[r²SCAN] Ca2B8O15 in P-1: electron density of states mass = 15 m_e, effective density of conduction states at 300 K = 1.4e+21 per cm³, distance to the next conduction band of its spin = 0.07 eV, distance to the conduction bottom of the other spin = 3.16 eV, hole mass = 19 m_e, hole density of states mass = 8.0 m_e